Computed values

* Al(N(CH3)2)2(CH3) adsorbed on Al-terminated D023-ZrAl3(110): rev-vdW-DF2 shortest Al(adsorbate)–Al(surface) bond length 2.86 Å, minimum bond length from adsorbed-species aluminum to surface zirconium 3.05 Å, minimum bond length from adsorbed-species nitrogen to surface aluminum 2.01 Å, intra-adsorbate Al–C bond length 1.99 Å, r_max(Al–N), adsorbate-internal bonds 2.04 Å, intra-adsorbate C–N bond length 1.48 Å